{"compound": "ordered Hf₀.₅Zr₀.₅O₂", "space_group": "#7", "system": "W_{Hf}–V_{O}, polar orthorhombic phase, Hf and Zr in alternate (001) planes, charge +3, spin 1/2, on the O site with 2 Hf and 2 Zr at a mean 2.19 Å, about C1 symmetry, nucleus: Hf with 7 O at 1.98 to 2.83 Å, 3.96 Å from the atom with the most spin", "method": "HSE06", "net unpaired spin inside the atomic Voronoi polyhedron [electrons]": 0.003, "d-projected spin magnetization within the atom's PAW sphere [electrons]": 0.002}
{"compound": "3C-carborundum", "system": "Zn_{Si}, 3C polytype, charge 0, spin 1, about C3v symmetry, nucleus: Si with 4 C at 1.87 to 1.90 Å, 1.87 Å from the atom with the most spin, mean of 6 alike", "method": "HSE06", "net unpaired spin inside the atomic Voronoi polyhedron [electrons]": 0.008, "atomic s spin population ρs (PAW sphere) [electrons]": -0.002, "p contribution to the site's PAW-sphere spin magnetisation [electrons]": -0.002, "d-projected spin magnetization within the atom's PAW sphere [electrons]": 0.009}
{"compound": "β-trisilicon tetranitride", "system": "Irᵢ, charge 0, spin 1/2, about C1 symmetry, nucleus: Ir with 3 N at 2.23 to 2.43 Å and 1 Si at 2.34 Å, part of the defect and with the most spin", "method": "DD-PBE0 on HSE06 geometries", "net unpaired spin inside the atomic Voronoi polyhedron [electrons]": 0.801}
{"compound": "indium monophosphide", "system": "C_{P}–Cd_{In}, charge -1, spin 1/2, about C3v symmetry, nucleus: C with 3 In at 2.23 Å, part of the defect and with the most spin", "method": "r2SCAN on HSE06 geometries", "net unpaired spin inside the atomic Voronoi polyhedron [electrons]": 0.667}